DFT results

| crystal | space group | system | functional | bulk elastic modulus [GPa] |
|---|---|---|---|---|
| MgZnSe2 | #166 | - | SG4 | 75 |
| Ca2La4Hf2ON | #139 | - | PBEsol | 62 |
| CsKBr2 | #225 | - | PET-OMat-S+D3(BJ) (machine-learned potential) | 16 |
| Au4CaSb2 | R-3m | - | PET-OMAD-S (machine-learned potential) | 65 |
| Zn2Ga2Sn2Bi5Sb | C2 | - | PET-OMat-S (machine-learned potential) | 34 |
| Sc2GaZr3N6 | #12 | - | MACE-MPA-0 (machine-learned potential) | 215 |
| Zn2Ga3AlO8 | R-3m | - | PBEsol | 190 |
| La3YNi4 | #8 | - | MACE-MPA-0 (machine-learned potential) | 56 |
| CaMg2Sb2 | #164 | external pressure of 8 GPa | PBEsol | 73 |
| Ge7S5Se2 | #166 | - | PBEsol | 70 |
| In2Al2AsSb3 | #115 | - | PBEsol | 51 |
| MgCd3SeTeS2 | Amm2 | - | PBEsol | 51 |